Computed values

* trigonal SrCaGe in P31m, No. 157, tantalum on the strontium site (Ta_Sr), sublattice concentration 1/9: r²SCAN ΔE_sub 3.70 eV
* C14 Mg2Lu in P63/mmc: r²SCAN atomic volume 24.7 Å³ per atom